First-principles data

| compound | space group | system | functional | remark | result |
|---|---|---|---|---|---|
| CaSr₂Te₃ | P3̄m1, no. 164 | - | r2SCAN+SOC | - | σa/τ (undoped, 900 K) 0.00014 ×10¹⁸ per Ω m s; intrinsic c-axis conductivity normalised by the relaxation time τ at 900 K 0.00014 ×10¹⁸ per Ω m s |
| InCu₂Ho₂ | P4/mbm, no. 127 | - | DFT-r2SCAN | without LO-TO splitting | ω_max(Γ) 186 cm⁻¹ |
| Mg₂TeSe | P3m1, no. 156 | electron carriers | HSE06+SOC | - | Seebeck coefficient at room temperature and a carrier concentration of 1e+18 cm⁻³ -298 uV/K; Seebeck coefficient at room temperature and a carrier concentration of 1e+19 cm⁻³ -124 uV/K; Seebeck coefficient at room temperature and a carrier concentration of 1e+20 cm⁻³ -32 uV/K |
| CdCu₂GeSe₂S₂ | Fmm2, no. 42 | - | DFT-r2SCAN | - | stiffness coefficient c11 114 GPa; stiffness coefficient c12 38.0 GPa; stiffness coefficient c13 59.4 GPa; stiffness coefficient c22 124 GPa; stiffness coefficient c23 56.6 GPa; stiffness coefficient c33 87.7 GPa |
| NiP2O7 | P21 | at 600 K | r2SCAN+U | - | median free path ℓ of the phonons that carry heat 7.1 nm; median phonon group velocity (heat-carrying modes) 3.3 km s⁻¹; median lifetime of the phonons responsible for heat conduction 2.0 ps |
| AgZnF3 | R-3c | - | DFT-r2SCAN | - | formation energy -2.03 eV per atom |
| Ag2B2Se3S | C2 | holes | HSE06+SOC | - | Seebeck coefficient at room temperature and a carrier concentration of 1e+18 cm⁻³ 498 uV/K; Seebeck coefficient at room temperature and a carrier concentration of 1e+19 cm⁻³ 315 uV/K; Seebeck coefficient at room temperature and a carrier concentration of 1e+20 cm⁻³ 191 uV/K; Seebeck coefficient at room temperature and a carrier concentration of 1e+21 cm⁻³ 91 uV/K |
| RhZnBa₂O₆ | Fm3̄m, no. 225 | at 300 K | DFT-r2SCAN | - | frequency below which phonons contribute 50% of κL 79 cm⁻¹; frequency below which phonons contribute 90% of κL 274 cm⁻¹ |
| Cr₃FeZn₂O₈ | R3̄m, no. 166 | at 600 K | r2SCAN+U | - | lattice contribution to the thermal conductivity parallel to a 15 W m-1 K-1; lattice thermal conductivity along the b axis 15 W m-1 K-1; κ_lat (c axis) 14 W m-1 K-1 |
| Fe₃Zr₂Ge | P6₃/mmc, no. 194 | - | DFT-r2SCAN | - | average phonon frequency of the Zr atoms 162 cm⁻¹; average phonon frequency of the Fe atoms 214 cm⁻¹; average phonon frequency of the Ge atoms 184 cm⁻¹ |
| MgSc2O4 | Fd-3m | - | DFT-r2SCAN | - | formation energy -3.56 eV per atom |
| Mo₇La₇O₃₀ | R3̄, no. 148 | at 600 K | r2SCAN+U | - | frequency at 50% cumulative lattice thermal conductivity for 100 nm grains 48 cm⁻¹; frequency at 90% cumulative lattice thermal conductivity for 100 nm grains 261 cm⁻¹ |